At the r²SCAN+rVV10 level, the (11-20) facet of PdS2O7 (palladium(II) disulfate) (P63/m, no. 176) (remark: perhaps lowered by a distortion) shows a γ_surf of 0.09 J/m².
According to r²SCAN, the (013) facet of LiO3 (lithium ozonide) (Imm2, no. 44) (remark: may be polar) has a γ_surf of 0.25 J/m².
At the r²SCAN level, the (10-1) facet of ZrWO2N2 (P21, no. 4) (remark: perhaps lowered by a distortion) shows a γ_surf of 1.45 J/m².
According to r²SCAN, the (13-1) facet of Sc2Ti2O7 (C2/m, no. 12) has a γ_surf of 1.16 J/m².
At the PBEsol level, the (110) facet of UOs3B (Pm-3m, no. 221) shows a γ_surf of 2.44 J/m².
At the r²SCAN+rVV10 level, the (010) facet of CNCl (chlorine cyanide) (Pmmn, no. 59) shows a γ_surf of 0.11 J/m².
According to r²SCAN, the (110) facet of MgBeAl4Si2N8 (P1, no. 1) (remark: may be polar) has a γ_surf of 2.27 J/m².
According to r²SCAN, the (111) facet of NaBa2IrO6 (Fm-3m, no. 225) has a γ_surf of 0.75 J/m².